Within DFT (PBEsol), the neutral N self-interstitial in Al6P5N in P31m, No. 157 (36-atom supercell, referenced to the pure elements) is found to have a ΔEf of 0.98 eV.
Within PET-OMat-S (machine-learned potential), a neutral W vacancy in a sheet of WMoSe4 (36-atom cell, from the pure elements) is found to have a ΔEf of 4.25 eV.
Within SCAN, a neutral Te vacancy defect (site 1 of 2) in Sn2SSeTe2 in P3m1, No. 156 (24-atom supercell, referenced to the pure elements) (remark: doubtful: it includes the strain energy of another functional's geometry) is found to have a ΔEf of 0.32 eV.
Within DFT (r2SCAN), neutral H in an interstitial position in ordered Sn0.2Ge0.8 in C2/m, No. 12 (30-atom supercell, Ge-rich conditions) is found to have a ΔEf of 1.55 eV.
Measurements on Al (Fm-3m) find a vacancy formation energy of 0.65 eV (mono-vacancy, from two-vacancy-type analysis of diffusion and concentration data). Within PBE+D3(BJ), a neutral lattice vacancy in Al (27-atom supercell, referenced to the pure elements) (remark: doubtful: it includes the strain energy of another functional's geometry) is found to have a ΔEf of 0.94 eV.
Within DFT (LDA), a neutral O interstitial in zinc-blende InSb in F-43m (32-atom cell, Sb-rich) is found to have a ΔEf of -1.36 eV.
Neutral Li in an interstitial position in SnSi4C3Ge2 in Cm, No. 8 (30-atom supercell, referenced to the pure elements) was studied in PBE+D3(BJ) (remark: doubtful: it includes the strain energy of another functional's geometry), where its ΔEf equals 0.82 eV.
Neutral S on the Se site in TiMoS2Se2 in P-6m2, No. 187 (24-atom supercell, referenced to the pure elements) was studied in DFT (r2SCAN) (remark: doubtful: it includes the strain energy of another functional's geometry), where its ΔEf equals -0.36 eV.
Within DFT (PBEsol), a neutral Ge interstitial in GeAs in I4mm (32-atom cell, As-rich) (remark: doubtful: it includes the strain energy of another functional's geometry) is found to have a ΔEf of 1.54 eV.
Within DFT (PBE), a neutral O vacancy (site 3 of 4) in LuScSi2O7 in C2 (33-atom cell, from the pure elements) is found to have a ΔEf of 5.36 eV.
A neutral Ru vacancy in RuB2 in Pmmn (24-atom cell, B-rich) was studied in DFT (PBEsol), where its ΔEf equals 3.37 eV.
Within DFT (LDA), a neutral Sn vacancy defect in SnBiSbSe4 in R3m, No. 160 (28-atom supercell, referenced to the pure elements) is found to have a ΔEf of 1.84 eV.